Crystal	Symmetry	Case	Theory	Remark	Result
RbY21Ni14Si14Cl14	P-3	-	r²SCAN+rVV10	-	shear modulus 16 GPa; E 41 GPa
Li5MnN2	Pmmm, #47	-	r2SCAN	-	volume per atom 11.1 Å^3/atom
KBa6TiRu4O18	P-3m1	-	r²SCAN+rVV10	-	volume per atom 14.5 Å^3/atom
Ta5S2	I4/mmm	-	r2SCAN	-	E_form -0.59 eV per atom
Na4Li3Ba8AgTe8F8	P-42m	K on Ba's site	r²SCAN+rVV10, against HSE06's band edges	-	dopant acceptor ionization energy E_A − E_V 0.31 eV; trap depth of the deepest defect level, relative to the nearest band edge 0.31 eV
Bi7SbO12	P1, #1	-	r2SCAN	-	net magnetization 0.00 μB/atom
TmZrGa4	C2/m, #12	-	r2SCAN	4f moments left out	net magnetization 0.00 μB/atom
AuGaAl	F-43m, #216	(100) face	r2SCAN	-	WF 4.60 eV